{"compound": "GaAl4P2As3", "space_group": "R3m", "system": "+5.4% shear strain between [11-20] and [0001]", "method": "PBEsol+D3", "calculated band gap Eg [eV]": 0.96}
{"compound": "ScLiAlSn", "space_group": "Pmmm", "method": "DFT (PBEsol)", "average DOS within approximately ±0.2 eV of the Fermi level [states/eV per atom]": 0.308, "average Fermi velocity [10⁵ m/s]": 6.457, "GH [GPa]": 53.14, "E_Hill [GPa]": 125.8, "Voigt-Reuss-Hill Poisson ratio ν_VRH": 0.184, "polycrystalline longitudinal sound velocity [km s⁻¹]": 5.578}
{"compound": "CsAsCl6", "space_group": "F-43m, cubic", "method": "PET-OMat-S (machine-learned potential)", "bulk modulus [GPa]": 5}
{"compound": "Ru2Sb3", "space_group": "R-3c, rhombohedral", "method": "HSE12", "cell volume per atom [Å^3/atom]": 21.1}